Calculated properties

amorphous InGaZnO4 of low density (5.24 g/cm³), nearest metal to an H on metal at an O vacancy holding two H (charge 0) | LAK ΔSCF on r2SCAN geometries (remark: not checked against measurements; a learned potential made the glass; some sites include a lasting rearrangement of the glass) | mean Ga 2p core-level binding-energy shift over 8 Ga sites (relative to the Ga mean in the defect-free film) 0.14 eV | Ga 2p CLS (min. of 8 Ga sites, site BE minus average Ga BE in the defect-free film) -0.08 eV | shift in Ga 2p core-electron binding energy (ΔCEBE) from the Ga average of the film without defects, maximum of 8 gallium sites 0.35 eV | 1σ of the Ga 2p CLS (N = 8 sites with Ga as that atom) 0.16 eV